Calculated properties

compound	symmetry	system	functional	remark	result
amorphous HfO2 with 6.7 OH per nm²	-	surface Hf atom (bonded to 5 O, and to F of the adsorbate; 1.3 Å below the adsorbate-free surface's top heavy atom) beside reacted F2 (split into 2 × F (on Hf)), coverage 0.84 per nm²	r2SCAN ΔSCF on r2SCAN+rVV10 geometries	its lab check passed, but had no case like this; one small patch, and a learned potential made the glass; other products may be lower; less sure for a transition metal in a compound	ΔBE(Hf 4f7/2) vs. the substrate peak 0.86 eV; initial-state part of BE(Hf 4f7/2) − BE(substrate Hf 4f7/2) 0.32 eV; core-hole screening contribution to the Hf 4f7/2 BE shift relative to the substrate signal 0.54 eV
amorphous In-Zn oxide (In:Zn = 1:3)	-	O atom (bonded to 4 Zn at 1.98 to 2.01 Å), defect-free, quenched sample 2	HSE06 on r2SCAN geometries	such values missed their lab check; a learned potential made the glass	¹⁷O QCC (C_Q) 1.76 MHz
the gas-phase dissociative ionization e⁻ + SeOF → SeO + F⁺ + 2 e⁻	-	-	r2SCAN-D4//ωB97X-D3(BJ)	not checked against measurements	reaction threshold energy from thermochemistry at 0 K 20.97 eV
gas-phase ion-pair formation e⁻ + TeHMe → TeH⁻ + CH3⁺ + e⁻	-	-	B2GP-PLYP-D3(BJ)//ωB97X-D3(BJ)	not checked against measurements	reaction threshold energy from thermochemistry at 0 K 9.97 eV
reaction LaBr(g) → La(g) + Br(g)	-	-	B2GP-PLYP-D3(BJ)//ωB97X-D3(BJ)	not checked against measurements; includes a large, rough spin-orbit shift; a ground state's spin is unsure; spin-contaminated; an atom's spin-orbit lowering may be too small	BDE(0 K) 4.60 eV
gas-phase dissociation MoCl4(OtBu)⁻ → MoCl3(OtBu) + Cl⁻	-	-	ωB97M-V//ωB97X-D3(BJ)	not checked against measurements	ΔE_diss(0 K) 2.30 eV
water-induced Si–Si bond scission in the SiH(OH)2-SiH3 cluster model of silicon in aqueous solution	-	3 further explicit waters, in pure water, direct path with no adduct	r2SCAN-D4/SMD//B3LYP-D4	this method missed its lab check	Gibbs free energy of association of the separated reactants into the reactant complex at 25 °C 1.1 kJ mol⁻¹; relative Gibbs free energy of transition state 1 at 25 °C (Si–O bond making, Si–Si bond breaking and H transfer, separated reactants = 0) 85.6 kJ mol⁻¹; ΔG of the intermediate vs. separated reactants (bond broken, new group bound to the center, 25 °C) 58.8 kJ mol⁻¹; Gibbs energy ΔG of the post-reactive complex relative to the reactants at infinite separation (25 °C) -102.4 kJ mol⁻¹
amorphous SiO2 surface with Si-CH3 species at an areal density of 4.1 nm⁻²	-	Cl atom (bonded to Si of the surface) of reacted atomic Cl (bonded to the surface, from which CH3 came loose), coverage 0.69 per nm²	r2SCAN on r2SCAN+rVV10 geometries	one small patch, and a learned potential made the glass; other products may be lower	Bader effective charge of chlorine in the ground state -0.76 e; Bader charge on core-ionised Cl, counting the hole's positive charge 0.03 e; Bader electrons gained by the adsorbate upon core-hole creation (overestimates the charge transfer) 0.20
amorphous WO3 with an OH density of 4.1 nm⁻², as a model of native W oxide	-	reaction O-H* + HfCl4 → O-HfCl3* + HCl, 1.46 nm² cell	HSE06-D3(BJ)//r2SCAN+rVV10	not checked against measurements; one patch of a glass that a learned potential made	reaction energy from the separated reactants to the adsorbed products -1.09 eV; reaction energy including product desorption, relative to the separated reactants -0.87 eV; desorption energy of the gaseous by-product 0.22 eV
alpha-Al2O3	R-3c	interstitial H next to interstitial H, charge 0, Ci symmetry, local vibrational mode: the highest of 5, mainly a stretch of H-H	DFT-r2SCAN	-	isotope shift of the harmonic frequency on replacing both H atoms of the defect with D -1387.0 cm^-1; ratio of harmonic wavenumbers before and after replacing both H atoms in the defect with deuterium 1.414
reaction Mo(C6H6)2* → Mo(cyclo[CCHCHCHCHCH])(C6H6)* + H* on Si-terminated tetragonal MoSi2(112)	-	-	r2SCAN+rVV10//rev-vdW-DF2	the same calculation in rev-vdW-DF2 missed its lab check; the barrier may be too low, as DFT didn't follow the whole path; no saddle, as the path falls straight to the products	proposed-path barrier height above the adsorbed initial state 0.38 eV; maximum energy along the proposed reaction path, relative to the gas-phase reactant -0.75 eV
gas-phase electron-impact dissociative ionization AsHF + e⁻ → F⁺ + AsH + 2e⁻	-	-	PBE0-D3(BJ)//ωB97X-D3(BJ)	not checked against measurements	reaction threshold energy from thermochemistry at 0 K 21.57 eV
GaN	-	complex of substitutional P on the N site and the F interstitial, in its lowest form at each charge	DD-r2SCAN	not checked against measurements	defect relaxation volume in charge state +1 at EF = E_VBM 21.5 Å³; charge-state +1 relaxation volume, Fermi level pinned to the conduction band edge 27.5 Å³; change in formation energy per unit tensile biaxial strain in the (001) plane for charge state +1 with the Fermi level at the valence band maximum -396 meV/%; minimum ∂E_form/∂ε over orientations, uniaxial tension along [100] with lateral relaxation, charge state +1, Fermi level at Ev -167 meV/%; maximum strain derivative of the defect formation energy over orientations, uniaxial tension along [100], charge state +1, Fermi level at the VBM -116 meV/%
amorphous Si3N4 with 4.3×10¹⁴ cm⁻² NH2 and 4.3×10¹⁴ cm⁻² NH	-	bis(ethylcyclopentadienyl)ruthenium adsorbed on a full inhibitor layer of butanal (bound by butanal → C4H8O*; 0.9 per nm²), 1.16 nm² cell, gas at 10 Pa	transition-state theory on r2SCAN+rVV10	not checked against measurements; one patch of a glass that a learned potential made; the slab has a lower form; with estimated vibrations	log10 of the fractional coverage of physisorbed or chemisorbed intact molecules in equilibrium with the gas at 250 °C, not counting reactions -4.9
isolated Cl⁰–K⁰ atom pair	-	lowest electronic state found, relative to the separate atoms	scalar-relativistic Hartree-Fock	not checked against measurements	interatomic potential at 1.6 Å 11.67 eV; interatomic potential at 1.8 Å 4.319 eV; interatomic potential at 2 Å 0.242 eV; interatomic potential at 2.2 Å -1.851 eV
amorphous In-Ga-Zn oxide (In:Ga:Zn = 1:1:2)	-	Ga atom (bonded to 4 O; 3.60 Å from the defect) at interstitial H (charge -1; as H on metal; nearest metals Zn at 1.7 Å, In at 1.9 Å, Ga at 2.9 Å, Zn at 3.4 Å and Zn at 3.5 Å)	HSE06 on r2SCAN geometries	such values missed their lab check; a learned potential made the glass; usually not the lowest form at this charge; the sign means little, as η is near 1	gallium-71 quadrupolar coupling C_Q 10.4 MHz
aqueous-phase Si–H bond breaking induced by OH⁻ in the SiH(GeH3)F–H cluster representing SiGe	-	3 further explicit waters, etchant at 1 mol/L, associative path	ωB97M-V/SMD//B3LYP-D4	this method missed its lab check; rough, as its top isn't a saddle	gas-phase electronic term ΔE‡_gas of the Gibbs energy of activation at 25 °C 52.8 kJ mol⁻¹; implicit-solvent correction to the activation free energy at 25 °C 14.1 kJ mol⁻¹; zero-point energy contribution to the Gibbs free energy of activation at 25 °C -15.6 kJ mol⁻¹; thermal enthalpy contribution to the Gibbs free energy of activation at 25 °C -2.9 kJ mol⁻¹; contribution of the entropy of activation to ΔG‡ at 25 °C (−TΔS‡) 4.8 kJ mol⁻¹
HfAg	P4/nmm	r2SCAN structure	r2SCAN+SOC + Boltzmann transport with a constant relaxation time	the same calculation in r2SCAN missed its lab check on Hall coefficients for a constant mean free path; a component's sign depends on the scattering that is assumed	ordinary Hall effect (OHE) coefficient in a weak a-axis magnetic field at 295 K (negative for electrons) -0.324 ×10⁻¹⁰ m³/C; low-field ordinary Hall coeff. (295 K, B ∥ c, n-type negative) 1.30 ×10⁻¹⁰ m³/C; orientationally averaged weak-field ordinary Hall coefficient at 295 K 0.218 ×10⁻¹⁰ m³/C
fragmentation Ta(NH)Cl(a) → TaCl(a) + NH(a) on (10-11)-oriented ε-TaN with nitrogen termination	-	-	harmonic transition-state theory on r2SCAN+rVV10//rev-vdW-DF2	the same calculation in rev-vdW-DF2 missed its lab check on barriers; the saddle has no imaginary mode on a rigid slab	log10(kf/s⁻¹) at 200 °C 3.3; log10(kf/s⁻¹) at 300 °C 4.9; log10(kf/s⁻¹) at 400 °C 6.0; base-10 logarithm of the per-site reverse rate constant in s⁻¹ at 300 °C and unit coverages 7.6
gas-phase dissociative electron attachment e⁻ + MoCp(OH)2 → MoCp(OH) + OH⁻	-	-	ωB97M-V//ωB97X-D3(BJ)	not checked against measurements; a ground state's spin is unsure	reaction threshold energy from thermochemistry at 0 K 2.06 eV
SiClCH2CHCH2* → CH2CHCH2* + SiCl* on Ni/Si-terminated NiSi(111)	-	-	r2SCAN+rVV10//rev-vdW-DF2	not checked against measurements; the surface itself rearranges	reaction energy relative to isolated adsorbed species, without coadsorbate interactions -0.89 eV
a-In–Ga–Zn–O with cation ratio In:Ga:Zn = 5:1:3	-	O atom (neighbours Ga at 1.89 Å (which has 4 O), Zn at 2.02 Å (4 O), In at 2.24 Å (6 O), In at 2.42 Å (5 O); 2.7 Å from the defect) at an O vacancy (charge 0; the missing O was bonded to 4 In; nearest metals In at 1.7 Å, In at 1.9 Å, In at 2.1 Å, In at 2.6 Å and Zn at 3.2 Å), 1 eV broadening, energy scale calibrated to ZnO's measured peak	r2SCAN with a full core hole	such values missed their lab check; a learned potential made the glass; it may ionize in a larger cell	O K-edge absorption threshold (taken at a cross-section of 0.25 Mb) 532.00 eV; centre of gravity of the oxygen K-edge X-ray absorption spectrum over 528–548 eV 538.32 eV; location of the 1st of 2 maxima in the O K-edge absorption cross-section 533.8 eV; O K-edge absorption peak energy (2nd of 2 peaks) 536.7 eV
tetragonal ZrO2	-	substitutional Si on the Zr site	DD-RSH-CAM	this charge state isn't settled	shortest Si–O bond length, q = +4 1.65 Å; displacement of Si from the lattice site in charge state +4 0.87 Å; shortest Si–O bond length, q = +3 1.65 Å; displacement of Si from the lattice site in charge state +3 0.81 Å; shortest Si–O bond length, q = 0 1.67 Å; displacement of Si from the lattice site in charge state 0 0.00 Å
gas-phase reaction Mo(NEt2)4 → Mo(NEt2)3 + NEt2	-	-	PBE0-D3(BJ)	-	d(Mo-N) to the leaving ligand in the reactant 1.936 Å; summed Wiberg-Mayer bond order to the departing ligand 1.00; reciprocal of the compliance constant of the bond that breaks 335 N/m; net Bader charge on the leaving group in the reactant -0.47 e; vertical bond dissociation energy, electronic energy only 382 kJ mol⁻¹
Sr and Ti co-doped wurtzite GaN (8.33% and 8.33% of cation sites, respectively)	-	stress-free, one quasi-random Ga40Sr4Ti4N48 cell, uniform polarization reversal through the layered hexagonal structure	DFT (LDA)	the same calculation in r2SCAN+rVV10 missed its lab check; real films switch at far lower fields	theoretical intrinsic coercivity from the steepest slope of the polarization-reversal path, forward 36.0 MV/cm; theoretical intrinsic coercivity from the steepest slope of the polarization-reversal path, backward 35.8 MV/cm
gas-phase dissociation YCl2(SMe) → YCl(SMe) + Cl	-	-	r2SCAN-D4//ωB97X-D3(BJ)	not checked against measurements	BDE(0 K) 5.39 eV
RuO(C2H4)F3* → RuOF3* + C2H4* on Ru(0001)	-	-	harmonic transition-state theory on RPBE//rev-vdW-DF2	only an estimate, as no saddle converged; further bonds break past the saddle	log10(kf/s⁻¹) at 200 °C 8.6; log10(kf/s⁻¹) at 300 °C 9.4; log10(kf/s⁻¹) at 400 °C 10.0; base-10 logarithm of the per-site reverse rate constant in s⁻¹ at 300 °C and unit coverages 3.7
gallium zinc oxide (amorphous, 1 Ga per 1 Zn)	-	Zn atom (bonded to 4 O; 3.37 Å from the defect) at interstitial H (charge +1; as a hydroxyl; nearest metals Ga at 2.2 Å, Zn at 2.4 Å, Zn at 2.5 Å, Zn at 2.6 Å and Ga at 2.7 Å)	DFT-r2SCAN	not checked against measurements; a learned potential made the glass; without the cell's charged background, about 0.2 eV higher per unit of positive charge; with the core hole its sign may differ	initial-state ΔBE(Zn 1s) vs. the Zn mean in the defect-free film 0.50 eV; change in the atom's initial-state Zn 1s binding energy on introducing the defect -0.05 eV
gaseous WO2H2	-	-	PBE0-D3(BJ)	-	molecular dipole moment 2.73 D; HOMO level -9.59 eV; calculated energy difference between the LUMO and the HOMO 6.13 eV; zero point energy 54.3 kJ mol⁻¹; standard molar entropy S°_m(298 K) 282 J/(mol K); harmonic wavenumber of the strongest infrared band 1041 cm^-1
one Sc atom on defect-free freestanding single-layer 1H-WS2	-	at the transition state for passing through	r2SCAN+rVV10	-	d⊥ from the sheet mid-plane 0.47 Å; net atomic charge of Sc from Bader analysis 1.50 e; μ_Sc (Hirshfeld) 0.23 Bohr magnetons; spin moment of the whole cell (N↑ − N↓) 1 Bohr magnetons; minimum Sc–S distance 2.28 Å; minimum Sc–W distance 2.43 Å
the gas-phase dissociative ionization e⁻ + RuMe4 → RuMe3⁺ + CH3 + 2 e⁻	-	-	ωB97M-V//ωB97X-D3(BJ)	not checked against measurements	reaction threshold energy from thermochemistry at 0 K 9.97 eV
clean Rh(111) surface	-	N atom (bonded to 3 H, and to Rh of the surface) of intact adsorbed NH3, coverage 1.01 per nm²	PBEsol ΔSCF on r2SCAN+rVV10 geometries	-	EB(N 1s) (EF = 0, calibrated to one experimental line) 399.93 eV